Calculated properties

According to HSE, the CaBe2N2 (100) surface [I4/mcm] (slab thickness = 5.5 Å) has a computed energy band gap of 2.79 eV.

According to GGA-PBEsol, Ba2PtPdGa6 [R-3m] has a DOS within ~0.2 eV of EF of 0.267 states/eV per atom, a Hill shear modulus of 37.86 GPa, a Young's modulus (Voigt–Reuss–Hill average) of 97.10 GPa, a C11 of 130.8 GPa, a C12 of 49.89 GPa and a C13 of 42.98 GPa.